First-principles data

| Formula | Space group | System | Method | Remark | Defect formation energy [eV] |
|---|---|---|---|---|---|
| ordered Mg$_{0.2}$Cd$_{0.2}$Zn$_{0.6}$O | Cm, monoclinic | point defect Mg$_\text{i}^{0}$, supercell size: 30 atoms, reference: pure elements | optB88-vdW | doubtful: it includes the strain energy of another functional's geometry | 0.4 |
| Mg2MnAu9 | P4/mmm | neutral Mg-on-Au antisite (site 1 of 4), 24-atom cell, from the pure elements | r2SCAN | - | -0.7 |